crystal, space group, method, (1/ρ)(dρ/dT) at 300 K [% per K], electrical resistivity at 77 K [uOhm cm], 300 K resistivity of a 8 nm line along the most conductive of the three axes [uOhm cm], current-weighted carrier mean free path ℓ (300 K) [nm], Drude momentum relaxation time at 300 K [fs], electronic thermal conductivity from the Wiedemann–Franz law at 300 K [W m-1 K-1]
ZnAl3, R-3m, DFT (r2SCAN), 0.38, 0.47, 10, 18, 11, 190
TmPdSn, P-62m, DFT (r2SCAN), 0.34, 7.8, 33, 7.3, 12, 19
hexagonal Cu₃Ni₂Y, P6/mmm, DFT (r2SCAN), 0.36, 1.5, 24, 19, 30, 77
trigonal Al₂YSi₂, P3̄m1, DFT (r2SCAN), 0.39, 1.9, 20, 12, 15, 49
Cu3Si, Cmmm, DFT (r2SCAN), 0.37, 0.95, 13, 13, 12, 110
Ti6Pd7Al16, Fm-3m, DFT (r2SCAN), 0.36, 15, 130, 5.3, 8.3, 9.0
W2NiB2, Immm, PBEsol + SOC, 0.42, 4.4, 63, 8.4, 22, 19
orthorhombic Al₄NiY, Cmcm, DFT (r2SCAN), 0.38, 2.2, 24, 9.8, 14, 41